Computed values

When the first transition state in the aqueous cleavage of the Si-O bond of Si(CH2SiH3)(OH)2-OSiH3 (a cluster model of a low-k film or a silane's monolayer) by OH⁻ (3 further explicit waters, etchant at 1 mol/L, associative path; at this point: Si-O forms) is calculated with B3LYP-D4/C-PCM, the Si-O distance (bond to the leaving group) is 1.692 Å, the magnitude of the imaginary frequency is 175 cm-1, the Si-O distance (forming bond) is 2.348 Å and the angle between the forming bond and the bond to the leaving group is 173 degrees.
We ran HSE06 on Al incorporated on the Si sublattice (AlSi) in hafnium silicate (space group I41/amd, #141) (charge 0, spin 1/2, about Cs symmetry, nucleus: Si with 4 O at 1.62 to 1.64 Å, 3.95 Å from the atom with the most spin) (remark: a lower, rearranged state exists; the isotropic part lacks core polarization) and found that its isotropic ²⁹Si hyperfine coupling a is 1.22 MHz and its axial ²⁹Si hyperfine coupling b (A∥ = a + 2b) is -0.21 MHz.
We ran transition-state theory on rev-vdW-DF2//r2SCAN+rVV10 on bis(acetylacetonato)dioxomolybdenum adsorbed on clean W(110) (simulation cell cross-section 1.48 nm²) (remark: this method missed its lab check on desorption; the adsorbed molecule has a nearly broken bond) and found that its Arrhenius activation energy of molecular desorption (250 °C) is 5.35 eV, its log10 of the rate constant of molecular desorption in s⁻¹ (150 °C) is -41.9, its log10 of the rate constant of molecular desorption in s⁻¹ (250 °C) is -29.7, its log10 of the rate constant of molecular desorption in s⁻¹ (350 °C) is -21.5 and its log10 of the rate constant of molecular desorption in s⁻¹ (450 °C) is -15.5.
When a free-standing (101) film of 10 cation layers cut from tetragonal (P42/nmc) Hf0.5Zr0.5O2 (indexed on a 3.6 × 3.6 × 5.2 Å cell, Hf and Zr in alternate planes, bare) is calculated with r2SCAN+rVV10 (remark: not checked against measurements), the mean bond length in cation layer 1 (counted from the surface, mean of both faces) is 2.159 Å, the mean bond length in cation layer 2 (counted from the surface, mean of both faces) is 2.155 Å, the mean bond length in cation layer 3 (counted from the surface, mean of both faces) is 2.154 Å, the mean bond length in cation layer 4 (counted from the surface, mean of both faces) is 2.151 Å and the mean bond length in cation layer 5 (counted from the surface, mean of both faces) is 2.150 Å.
When an isolated pair of neutral Ca and I atoms (lowest electronic state found, relative to the separate atoms) is calculated with scalar-relativistic r2SCAN (remark: not checked against measurements), the interaction energy (0.25 Å apart) is 10839.0 eV, the interaction energy (0.3 Å apart) is 7054.2 eV, the interaction energy (0.35 Å apart) is 4760.4 eV, the interaction energy (0.4 Å apart) is 3348.0 eV, the interaction energy (0.45 Å apart) is 2440.0 eV and the interaction energy (0.5 Å apart) is 1828.8 eV.
We ran HSE06 (partly with r2SCAN force constants) + T-matrix and Boltzmann transport on Y on Ga's site in α-Ga2O3 (space group R-3c) (neutral, 1e20 defects/cm³, 300 K, relaxation-time approximation) (remark: the same calculation in r2SCAN missed its lab check) and found that its phonon frequency (below which 50% of the heat is carried) is 2.5 THz and its phonon mean free path (below which 50% of the heat is carried) is 54 nm.
When LiMgPdSb (space group F-43m) (r2SCAN structure) is calculated with r2SCAN + Boltzmann transport with a constant mean free path (remark: this method missed its lab check; the lattice has imaginary phonons at 295 K in one or more functionals; the bands' parts of the mean Hall coefficient nearly cancel, so unequal scattering could change even its sign), the ordinary weak-field Hall coefficient at 295 K (negative if electron-like) is 7.77 ×10⁻¹⁰ m³/C.
We ran r2SCAN on r2SCAN+rVV10 geometries on a Cl atom (in ClH7HfN3Si; bonded to Si; accepting an H bond from N) of the adsorbed product of the step Hf-N-H* + SiH2Cl2 → Hf-N-SiH2Cl* + HCl (earlier: HfCl4 binds at N-H and loses Cl as HCl, then NH3 replaces the grafted group's Cl with NH2, releasing HCl (three times)) on β-Si3N4(0001) with 6.0 NH2 and 6.0 NH per nm² (coverage 0.67 per nm²) (remark: the product may have lower forms) and found that its Bader charge of Cl (ground state) is -0.81 e, its Bader charge of Cl (with the core hole, counting its charge) is 0.00 e and its adsorbate's gain of Bader electrons with the core hole (which overstates the charge transfer) is 0.12.
We ran r2SCAN-D4/SMD//B3LYP-D4 on the aqueous cleavage of the Si-H bond of Si(OSiH3)(SiH3)2-H (a cluster model of silicon's native oxide) by water (+3 explicit H2O, pure H2O, associative) (remark: this method missed its lab check) and found that its Gibbs energy of the reactant complex relative to the separated reactants (25 °C) is 23.2 kJ/mol, its Gibbs energy of the intermediate relative to the separated reactants (adduct, 25 °C) is 82.4 kJ/mol, its Gibbs energy of the second transition state relative to the separated reactants (Si-H breaks and H transfer, 25 °C) is 73.7 kJ/mol and its Gibbs energy of the product complex relative to the separated reactants (25 °C) is -63.4 kJ/mol.
When the surface reaction CH3OH_ads → CH3_ads + OH_ads over Ir(111) is calculated with rev-vdW-DF2, the C-O distance in the transition state (breaking bond) is 2.05 Å, the magnitude of the transition state's imaginary frequency (rigid slab) is 569 cm-1, the net Bader charge on the adsorbate in the transition state is -0.11 e and the zero-point correction to the forward barrier is -0.14 eV.
We ran PBEsol on tetragonal (P42/nmc) HfO2 with uncompensated vacancies on 6.25% of the O sites (stress-free, Hf32O60 cell) (remark: the same calculation in r2SCAN+rVV10 missed its lab check; the tetragonal cell is distorted, and is tetragonal only on average; the gap is narrow, which makes responses unsure) and found that its mean static permittivity (at fixed strain) is 39.6, its lowest principal static permittivity (at fixed strain) is 22.1, its middle principal static permittivity (at fixed strain) is 39.5 and its highest principal static permittivity (at fixed strain) is 57.2.
We ran r2SCAN on an extra Ca atom in fluorosilicate glass (SiOF) with 7% F (Fermi level in the centre of the gap) (remark: not checked against measurements; the glass is a bond-switching model) and found that its most stable charge state is 2 e.
When an O atom (bonded to 1 Ga and 2 Zn; 3.70 Å from the defect) at an O vacancy (charge +2; the missing O was bonded to 1 In and 2 Zn; nearest metals In at 2.1 Å, Zn at 2.3 Å, Zn at 3.0 Å, Ga at 3.3 Å and Zn at 3.4 Å) in amorphous oxide with a metal composition of In:Ga:Zn = 1:3:6 is calculated with r2SCAN (remark: such values missed their lab check; a learned potential made the glass), the quadrupole coupling C_Q of ¹⁷O is 6.56 MHz and the field-gradient asymmetry η is 0.28.
When perovskite SrTiO3 ((001) film clamped to the lattice of BaSnO3, space group Ima2, pseudocubic axes a ≤ b, single domain at 0 K and fixed strain) is calculated with r2SCAN+rVV10 with PBEsol's Born charges and ε∞ (remark: this method missed its lab check; the cell is polar, so this may be a frozen ferroelectric's response; omits the quantum motion that keeps real SrTiO3 non-polar), the permittivity between fields of ±1 MV/cm (normal to the film) is 35.2, the polarization induced by 1 MV/cm (normal to the film) is 3.03 μC/cm² and the energy density stored at 1 MV/cm (normal to the film) is 1.50 J/cm³.
We ran DD-r2SCAN on Co in an interstitial position (Co_i) in c-silicon (ground-state configuration along the migration path) (remark: a rival form or path lies close; the same calculation in r2SCAN missed its lab check) and found that its isotropic principal value of the elastic dipole (positive if it expands the crystal) (charge 0) is -0.2 eV.
We ran RPBE//r2SCAN+rVV10 on the reaction ZnEt2 → C4H9Zn* + H* (by C-H scission; ZnEt2 = diethylzinc) on clean Mo(110) (simulation cell cross-section 1.12 nm²) (remark: not checked against measurements; other bonds change too) and found that its reaction energy (from the separated reactants to the adsorbed products, with the surface annealed) is -1.48 eV.
When gaseous Zr(NMe2)(OH)⁺ (doublet, cation of: (dimethylamido)(hydroxo)zirconium) is calculated with ωB97X-D3(BJ), the Hirshfeld charge on the Zr atom is 0.96 e, the Hirshfeld charge on the dimethylamido ligand is 0.14 e, the Hirshfeld charge on the hydroxo ligand is -0.10 e, the Hirshfeld spin population on the Zr atom is 0.97, the Hirshfeld spin population on the dimethylamido ligand is 0.01 and the Hirshfeld spin population on the hydroxo ligand is 0.01.
We ran r2SCAN on B at the Σ5 (210)[001] symmetric tilt grain boundary in fcc Rh (most stable interstitial site, one solute atom per 0.81 nm²) (remark: this method missed its lab check) and found that its segregation energy from an interstitial site in bulk Rh (negative if bound) is -1.20 eV.
We ran r2SCAN on GeRhY (space group Pnma, #62) (r2SCAN-optimized geometry with lattice parameters b < a < c) and found that its mean Fermi velocity is 4.23 ×10⁵ m/s.
We ran binary-encounter-Bethe (BEB) theory on Hartree-Fock orbitals with an ωB97M-V threshold on gaseous Ru(Me-amd) (name: (N,N'-dimethylacetamidinato)ruthenium) (remark: not checked against measurements; its ionization threshold is unsure; Hartree-Fock's electronic state may differ from DFT's; a ground state's spin is unsure) and found that its total electron-impact ionization cross section at 50 eV is 20.8 Å², its total electron-impact ionization cross section at 70 eV is 21.8 Å², its total electron-impact ionization cross section at 100 eV is 21.3 Å², its total electron-impact ionization cross section at 200 eV is 17.0 Å², its total electron-impact ionization cross section at 500 eV is 10.1 Å² and its total electron-impact ionization cross section at 1000 eV is 6.11 Å².
When a vacancy of W in free-standing monolayer WSe2 (2H) under 2% biaxial compression is calculated with dielectric-dependent range-separated hybrid r2SCAN, the highest stable charge is 1 e and the lowest stable charge is -2 e.
We ran B3LYP-D4/C-PCM on the reaction in water in which HF and H3O⁺ jointly split the Sn–N bond of a Sn(OH)3-NHSn(OH)3 cluster mimicking an oxidized tin nitride surface (3 extra explicit H2O, [preassociated etchant] = 1 M, via initial coordination of the entering group to the metal) (remark: this method missed its lab check; the metal has fewer neighbors than in many solids, so may react far more easily than its film; the metal may hold too few waters; ωB97M-V's barriers on metals are below measured ones; forms with a further bridge, which can be much lower, were left out) and found that its Gibbs energy rise at 25 °C (between the two points that set ωB97M-V's barrier) is 71.8 kJ/mol.
We ran optB88-vdW//rev-vdW-DF2 on an atomic Br overlayer on the Al-terminated γ-TiAl(110) surface (cell cross-section 1.37 nm^2) (remark: not checked against measurements; the surface itself rearranges) and found that its mean formation energy per adsorbate (4.4 per nm², against Br2(g)) is -1.96 eV, its mean formation energy per adsorbate (5.8 per nm², against Br2(g)) is -1.97 eV and its mean formation energy per adsorbate (7.3 per nm², against Br2(g)) is -1.96 eV.
When the O primary knock-on atom (PKA) in alumina (structure: corundum, PKA coordination: 4 Al, cell: 190 atoms, temperature: 0 K, recoil angle to [0001]: ~3°, angle from head-on to a bonded neighbor: 49°, impact parameter: 0.3 Å (O atom 4.3 Å ahead), recoil energy: 35.7 eV, one trajectory) is calculated with r2SCAN molecular dynamics, the kinetic energy of the struck atom (at 28.11 fs) is 3.04 eV, the kinetic energy of the struck atom (at 41.17 fs) is 0.81 eV, the kinetic energy of the struck atom (at 63.27 fs) is 0.03 eV, the kinetic energy of the struck atom (at 94.27 fs) is 0.27 eV, the kinetic energy of the struck atom (at 141.71 fs) is 0.46 eV and the kinetic energy of the struck atom (at 209.09 fs) is 0.02 eV.